bare Mo(110), surface Mo atom (bonded to 10 Mo, and to In of the adsorbate; level with the adsorbate-free surface's top heavy atom; one of 3 alike) beside intact adsorbed InMe3, coverage 0.89 per nm² by r²SCAN ΔSCF on r²SCAN+rVV10 geometries (remark: its lab check passed, but had no case like this; partly dissociated, with a bond stretched by over 18%; at best metastable, as a reacted form is lower) => Mo 3d5/2 BE (vs. E_F, one-point calibration to experiment) 227.66 eV, Mo 3d5/2 core-level shift with respect to the substrate line -0.24 eV, Mo 3d5/2 initial-state shift vs. the substrate line -0.11 eV, Mo 3d5/2 core-level shift from the substrate line (final-state part only) -0.13 eV